Calculated properties

Calculations on AlRuZr [#63] with DFT (r2SCAN) yield a principal EFG component V_zz at the Zr site of 7.35 ×10²¹ V/m², an EFG asymmetry (Zr) of 0.21, a magnitude of C_Q(Zr) of 31.3 MHz, a frequency of the uppermost Zr NQR line of 9.30 MHz, a principal EFG component V_zz at the Ru site of -3.17 ×10²¹ V/m² and an EFG asymmetry (Ru) of 0.62.